First-principles data

CaNi2Ge2 (I4/mmm, No. 139); hybrid DFT (HSE06); calculated bandgap 0.00 eV